Simulation summary

We ran r²SCAN+rVV10+SOC on the ZrBi (001) surface in P213, No. 198 (11.5 Å film) and found that its density of states within about 0.4 eV of the Fermi energy is 0.614 states/eV per atom.

When a Fe dopant on a Ga site (Fe_Ga) in D019 Mn3Ga (1 in 6) is calculated with HSE06 hybrid DFT (remark: not the ground state), the density of states within about 0.4 eV of the Fermi energy is 0.359 states/eV per atom, the spin polarisation near the Fermi level is -26.33 %, the net spin magnetisation per cell is 74.76 Bohr magnetons and the maximum spin magnetic moment on a single atom is 4.119 Bohr magnetons.

When Sc6NiZn5 in Cmmm, No. 65 is calculated with r2SCAN meta-GGA, the density of states within about 0.4 eV of the Fermi energy is 0.680 states/eV per atom.

We ran HSE06 hybrid DFT on a neutral N interstitial defect (N_i) in Ti2NbAl9 in Immm, No. 71 (36-atom cell) and found that its density of states within about 0.4 eV of the Fermi energy is 0.240 states/eV per atom.

When a W dopant on a Mo site (W_Mo) (site 1 of 3) in Ti5Mo3N4 in Pmm2, No. 25 (1 in 6) is calculated with r2SCAN meta-GGA, the density of states within about 0.4 eV of the Fermi energy is 0.575 states/eV per atom.

When Hf2Zr4PtAu3Ni2Al6 in Cm, No. 8 is calculated with MGGAC, the density of states within about 0.4 eV of the Fermi energy is 0.464 states/eV per atom.

When AgPd5InSb in I4mm, No. 107 is calculated with MS-PBEl, the density of states within about 0.4 eV of the Fermi energy is 0.429 states/eV per atom.

When Sn2Ge13Si in Cm, No. 8 is calculated with HSE06 hybrid DFT, the density of states within about 0.4 eV of the Fermi energy is 0.021 states/eV per atom.

We ran HSE06 hybrid DFT on Ti4CuTe8 in F-43m and found that its density of states within about 0.4 eV of the Fermi energy is 0.475 states/eV per atom.

When Hf3Ti2In3 in P63/mcm, No. 193 is calculated with MS1, the density of states within about 0.4 eV of the Fermi energy is 0.996 states/eV per atom.

When Sc at a substitutional site (Sc_Sb) in rhombohedral antimony in R-3m, No. 166 (3.12% Sc) is calculated with AM05, the density of states within about 0.4 eV of the Fermi energy is 0.246 states/eV per atom.

We ran GGA-PBEsol on Sb substituting for Ge (next to 2 Ge and 2 Sn) in SnGe in P-4m2 (1 in 16) and found that its density of states within about 0.4 eV of the Fermi energy is 0.165 states/eV per atom.

We ran HSE06 hybrid DFT on a Si dopant on a Ga site (Si_Ga) in In2GaAs2Sb in P-3m1, No. 164 (1 in 4) and found that its density of states within about 0.4 eV of the Fermi energy is 0.374 states/eV per atom.

We ran HSE06 hybrid DFT on a C dopant on a B site (C_B) (9-fold site) in Ba2Pd5B4 in C2/m, No. 12 (1 in 12) and found that its density of states within about 0.4 eV of the Fermi energy is 0.192 states/eV per atom.

When neutral Hf on the Y site (Hf_Y) in Y2HfN3 in I4/mmm, No. 139 (30-atom cell) is calculated with GGA-PBEsol, the density of states within about 0.4 eV of the Fermi energy is 0.194 states/eV per atom.

When a neutral Y monovacancy (V_Y) in SrYGa in P4/nmm, No. 129 (24-atom cell) is calculated with GGA-PBEsol, the density of states within about 0.4 eV of the Fermi energy is 0.867 states/eV per atom.

When InAl5N5P in Cm is calculated with GGA-PBEsol, the density of states within about 0.4 eV of the Fermi energy is 0.030 states/eV per atom.

When La substituting for Sc in Mg2ScZn in I4/mmm (1 in 10) is calculated with r2SCAN meta-GGA, the density of states within about 0.4 eV of the Fermi energy is 0.490 states/eV per atom.

When a Fe dopant on a Ti site (Fe_Ti) in alpha-TiAu (1 in 16) is calculated with r2SCAN meta-GGA, the density of states within about 0.4 eV of the Fermi energy is 0.582 states/eV per atom, the spin polarisation near the Fermi level is 6.41 %, the net spin magnetisation per cell is 3.716 Bohr magnetons and the maximum spin magnetic moment on a single atom is 3.229 Bohr magnetons.

We ran GGA-PBEsol on HfTa3Si2 in Fmm2, No. 42 and found that its density of states within about 0.4 eV of the Fermi energy is 0.563 states/eV per atom.

We ran r2SCAN meta-GGA on a Rh dopant on a Co site (Rh_Co) in delafossite PdCoO2 in R-3m, No. 166 (1 in 7) and found that its density of states within about 0.4 eV of the Fermi energy is 0.183 states/eV per atom.

When a neutral Mo-on-Se antisite (site 2 of 4) in Ta2WMoSe8 in P-6m2 (36-atom cell) is calculated with r²SCAN-L, the density of states within about 0.4 eV of the Fermi energy is 0.459 states/eV per atom.

When Mg2Rh9Zn in P4/mmm, No. 123 is calculated with HISS, the density of states within about 0.4 eV of the Fermi energy is 0.578 states/eV per atom.

We ran GGA-PBEsol on an Al dopant on a Ni site (Al_Ni) (next to 4 Fe and 8 Ni) in FePtPdNi5 in P4/mmm, No. 123 (1 in 20) and found that its density of states within about 0.4 eV of the Fermi energy is 1.145 states/eV per atom, its spin polarisation near the Fermi level is -37.93 %, its net spin magnetisation per cell is 23.45 Bohr magnetons and its maximum spin magnetic moment on a single atom is 2.830 Bohr magnetons.

When a Co dopant on an Ir site (Co_Ir) in Sc2Ir in Fd-3m, No. 227 (1 in 8) is calculated with AM05, the density of states within about 0.4 eV of the Fermi energy is 0.841 states/eV per atom.

We ran r2SCAN meta-GGA on CuCoCr4S8 in F-43m and found that its density of states within about 0.4 eV of the Fermi energy is 0.282 states/eV per atom, its spin polarisation near the Fermi level is 82.44 % and its maximum spin magnetic moment on a single atom is 2.886 Bohr magnetons.

We ran DFT-LDA on Ru2PtCoAl4 in P4/mmm and found that its density of states within about 0.4 eV of the Fermi energy is 0.469 states/eV per atom.

When a neutral Pt monovacancy (V_Pt) in YPt2Cu in P4/mmm, No. 123 (32-atom cell) is calculated with r²SCAN+SOC (remark: doubtful), the density of states within about 0.4 eV of the Fermi energy is 0.213 states/eV per atom.

We ran r²SCAN+D3(BJ)-ATM+SOC on Heusler TiPd2Al in Fm-3m, No. 225 and found that its density of states within about 0.4 eV of the Fermi energy is 0.702 states/eV per atom.

When Mg2Pt9Ag in P4/mmm, No. 123 is calculated with rev-vdW-DF2, the density of states within about 0.4 eV of the Fermi energy is 0.795 states/eV per atom.

We ran HSE06 hybrid DFT on a Zr dopant on a La site (Zr_La) in LaPd7 in Fm-3m, No. 225 (1 in 4) and found that its density of states within about 0.4 eV of the Fermi energy is 0.679 states/eV per atom.

When a Zn dopant on a Cu site (Zn_Cu) in theta-CuGa2 in P4/mmm, No. 123 (1 in 8) is calculated with DFT-LDA, the density of states within about 0.4 eV of the Fermi energy is 0.271 states/eV per atom.